DFT results

optB88-vdW predicts that Ta₁₅PbW₁₆ in I4mm, No. 107 has a D(E) averaged from about 0.4 eV below to about 0.4 eV above EF of 0.697 states/eV per atom.